Calculated properties

anion dissociation (WOS$_{2}$⁻ → WOS + S⁻, gas phase) | ωB97M-V//ωB97X-D3(BJ) (remark: not checked against measurements; a ground state's spin is unsure; spin-contaminated) | dissociation energy at 0 K 6.21 eV